DFT (LDA) gives GaAl2P2As (P3m1) a V/N of 20.8 A^3/atom.
revTPSS gives tetragonal Ru2GeSi (P4/mmm) ((110) plane strained biaxially by +2%, remaining dimensions unchanged) a DOS within ~0.2 eV of E_F of 0.181 states/eV per atom.